{"compound": "B20 PdAl", "system": "vanadium atom occupying a Pd lattice site, 6.25% V-doped", "method": "PBEsol+DMFT", "highest long-lived on-site d-electron moment in the paramagnetic (PM) phase [Bohr magnetons]": 2.915, "maximum short-time (τ = 0) d-shell moment [Bohr magnetons]": 3.207}
{"compound": "Sc3GaO", "space_group": "Pm-3m", "system": "N atom occupying an O lattice site (N_{O}), 1 out of 7", "method": "hybrid DFT (HSE06)", "N(E) within ~0.4 eV of E_F [states/eV per atom]": 0.481}
{"compound": "FeCo6Ge", "space_group": "P-6m2", "system": "Ni atom occupying a Co lattice site (Ni_{Co}) (site 1 of 2), 1 out of 18", "method": "DFT (r2SCAN)", "remark": "doubtful: the cells may differ in a second way, such as a distortion that only some of them made, so their differences needn't come from the stated change", "N(E) within ~0.4 eV of E_F [states/eV per atom]": 0.860, "near-E_F spin polarization [%]": -64.11}
{"compound": "PtAg15", "space_group": "P-6m2", "system": "neutral vacancy on the Ag sublattice (V_{Ag}) (site 4 of 5), cell size N_atoms = 32", "method": "DFT-PBEsol", "N(E) within ~0.4 eV of E_F [states/eV per atom]": 0.304}
{"compound": "TaMn4Al3", "space_group": "P4/mmm", "method": "MACE-MPA-0 (machine-learned potential)", "remark": "without LO-TO splitting", "highest-frequency Γ mode without LO–TO splitting [cm⁻¹]": 287}
{"compound": "Mn2Co4Ga2C", "system": "film with its surfaces parallel to the (101) planes, ≈8-Å-thick layer, indices in the ordered crystal's lattice basis", "method": "PBEsol+DMFT", "highest long-lived on-site d-electron moment in the paramagnetic (PM) phase [Bohr magnetons]": 3.312, "maximum short-time (τ = 0) d-shell moment [Bohr magnetons]": 3.520}
{"compound": "HfSSe", "system": "neutral vacancy on the Hf sublattice (V_{Hf}) (next to 2 S and 4 Se) in a sheet, 36-atom cell, chemical potentials of the pure elements", "method": "hybrid DFT (HSE06)", "remark": "doubtful: it includes the strain energy of another functional's geometry", "formation enthalpy [eV]": 7.14}
{"compound": "Ba2BiTaO6", "space_group": "R-3", "system": "In atom occupying a Bi lattice site (In_{Bi}), 1 out of 4", "method": "hybrid DFT (HSE06)", "remark": "doubtful: it includes the strain energy of another functional's geometry", "energy of substitution [eV]": -1.58}